Calculated properties

BiSbSeTe2 (space group R3m) | DFT (LDA) (remark: doubtful: it includes the strain energy of another functional's geometry) | formation energy from the elements: -0.23 eV per atom
HfZrS4 (space group C2/m) | r²SCAN+D3(BJ) | formation energy from the elements: -1.88 eV per atom
Ge3Sn4Si (space group Cm) | DFT-PBE | formation energy from the elements: 0.07 eV per atom
CoNiAs2 (space group P-3m1) | DFT-PBE (remark: doubtful) | formation energy from the elements: -0.23 eV per atom
CoAl2 (space group P-3m1) | MACE-MPA-0 (machine-learned potential) | formation energy from the elements: -0.06 eV per atom
PrScAgZn (space group P4mm) | DFT-PBEsol | formation energy from the elements: -0.25 eV per atom
Ga3Al5Sb2As6 (space group Cm) | PET-OMat-S+D3(BJ) (machine-learned potential) | formation energy from the elements: -0.28 eV per atom
rock-salt AlAs (space group Fm-3m) | r²SCAN+D4 | formation energy from the elements: -0.28 eV per atom [experimental value: AlAs (F-43m): formation enthalpy = -28 kcal/mol, or -0.607 eV/atom]